According to DFT-r2SCAN, monoclinic AgGaSe<sub>2</sub>O<sub>8</sub> in C2/m, no. 12 has a ΔH<sub>f</sub> of -0.90 eV/atom.
According to PET-OMat-S (machine-learned potential), tetragonal ordered Ta<sub>1.25</sub>Nb<sub>0.75</sub>Pt in I4mm, no. 107 has a ΔH<sub>f</sub> of -0.43 eV/atom.
At the MACE-MPA-0 (machine-learned potential) level, tetragonal SrMg<sub>2</sub>Cu<sub>2</sub> in I4/mmm, no. 139 shows a ΔH<sub>f</sub> of -0.09 eV/atom.
According to DFT-HSE06, orthorhombic La<sub>2</sub>CuAuZn<sub>4</sub>Ge<sub>2</sub> in Amm2, no. 38 has a ΔH<sub>f</sub> of -0.58 eV/atom.
At the PET-MAD-S 1.6 (machine-learned potential) level, KTaN2 in I-42d shows a ΔH<sub>f</sub> of -1.15 eV/atom.
According to DFT-r2SCAN, FrAuSe in Cmcm has a ΔH<sub>f</sub> of -0.85 eV/atom.
At the r²SCAN+D3(BJ) level, Ag2ThBr6 in P-31m shows a ΔH<sub>f</sub> of -1.46 eV/atom.
At the rVV10 level, NbPt2S5Se in P3m1 shows a ΔH<sub>f</sub> of -0.62 eV/atom.
At the DFT (LDA) level, tetragonal RhCu<sub>2</sub>Zn<sub>4</sub> in I4/mmm, no. 139 (remark: doubtful: it includes the strain energy of another functional's geometry) shows a ΔH<sub>f</sub> of -0.18 eV/atom.
According to RPA@r²SCAN, Sr2TiSnO6 in I4/m has a ΔH<sub>f</sub> of -2.96 eV/atom.
According to r²SCAN+D4, monoclinic In<sub>2</sub>Si<sub>2</sub>O<sub>7</sub> in C2/m, no. 12 has a ΔH<sub>f</sub> of -2.59 eV/atom.
At the WC level, Cu2CdSnS2Se2 in Fmm2 (remark: doubtful: it includes the strain energy of another functional's geometry) shows a ΔH<sub>f</sub> of -0.35 eV/atom.
At the MACE-MPA-0 (machine-learned potential) level, monoclinic YAgS<sub>2</sub> in P2/m, no. 10 shows a ΔH<sub>f</sub> of -1.35 eV/atom.
According to DFT-r2SCAN, CsZn2 in Imma has a ΔH<sub>f</sub> of 0.12 eV/atom.
According to PET-MAD-S 1.6 (machine-learned potential), trigonal AuSnSb in P3m1, no. 156 has a ΔH<sub>f</sub> of -0.03 eV/atom.
According to DFT-r2SCAN, hexagonal NaRbTe in P-62m, no. 189 has a ΔH<sub>f</sub> of -0.96 eV/atom.
At the r²SCAN+D3(BJ) level, orthorhombic AuSbS<sub>3</sub> in Cmc2<sub>1</sub>, no. 36 shows a ΔH<sub>f</sub> of -0.22 eV/atom.
At the AM05 level, SrRuGe3 in I4mm shows a ΔH<sub>f</sub> of -0.42 eV/atom.
According to r²SCAN+SOC, trigonal Y<sub>3</sub>AsS<sub>2</sub> in P-3m1, no. 164 has a ΔH<sub>f</sub> of -2.17 eV/atom.
According to r²SCAN+SOC, monoclinic W<sub>3</sub>Ge<sub>5</sub>As in C2, no. 5 has a ΔH<sub>f</sub> of 0.32 eV/atom.
According to DFT-PBEsol, MnFePt4Ni4 in P2/m (remark: not the ground state) has a ΔH<sub>f</sub> of 0.03 eV/atom.
According to MS-B86bl, tetragonal Hf<sub>2</sub>PdAu<sub>3</sub> in P4mm, no. 99 (remark: doubtful: it includes the strain energy of another functional's geometry) has a ΔH<sub>f</sub> of -0.79 eV/atom.
At the DFT-PBEsol level, trigonal Pt<sub>3</sub>Pd<sub>2</sub>Cu in P-3m1, no. 164 shows a ΔH<sub>f</sub> of -0.07 eV/atom.
According to rMS-RPBEl, orthorhombic Fr<sub>2</sub>S<sub>3</sub> in Cmc2<sub>1</sub>, no. 36 (remark: doubtful: it relaxed to a cell whose proportions differ from the given one's by over 8%) has a ΔH<sub>f</sub> of -0.76 eV/atom.